TaCuAg2Te4 (P-42m, No. 111), (100) surface, a half-occupied layer of Ag termination above 2 Te by r2SCAN+rVV10 → outward shift δz of outer Ag atoms with respect to mid-slab -0.28 Å
V0.5Ti0.5N (Fm-3m), random alloy by r²SCAN → ΔH_mix -17.3 meV/atom, solid-solution interaction parameter W -0.138 eV per shared site, density 5.68 g/cc, (V − V_Vegard)/V_Vegard 0.7 %